DFT results

The (10-12) surface of VMo2 (P-3m1) was studied in r²SCAN, where its work function Φ equals 4.02 eV.
A (013)-oriented surface of HfVMo (Imma, #74) was studied in r²SCAN, where its work function Φ equals 3.91 eV.
Within r2SCAN+rVV10, a (111)-oriented surface of TaWSi4 (P4/mmm, #123) is found to have a work function Φ of 4.17 eV.
The (151) surface of ScRh3Ga2 (Cmmm) was studied in r²SCAN, where its work function Φ equals 4.38 eV.
Within r²SCAN, a (02-21)-oriented surface of Ta2NiBe3 (R-3m, #166) is found to have a work function Φ of 4.17 eV.
Within r²SCAN, a (001)-oriented surface of Ni3CdZn2Al12 (I4/mcm, #140) (NSP calculation) is found to have a work function Φ of 4.16 eV.
A (11-28)-oriented surface of YZnAl (P63/mmc, #194) was studied in r²SCAN, where its work function Φ equals 3.63 eV.
A (40-1)-oriented surface of Zr5Mo (C2/m, #12) was studied in r²SCAN, where its work function Φ equals 3.43 eV.
Within r²SCAN, the (332) surface of Ni2B (I4/mcm) (no spin) is found to have a work function Φ of 5.06 eV.
A (01-12)-oriented surface of Ir3Si2 (R-3c, #167) was studied in r²SCAN, where its work function Φ equals 5.14 eV.
A (110)-oriented surface of Ta3Ru (Fm-3m, #225) was studied in r²SCAN, where its work function Φ equals 4.59 eV.
Within r²SCAN, the (10-11) surface of Mn2Co4AlSn (R-3m) is found to have a work function Φ of 4.07 eV.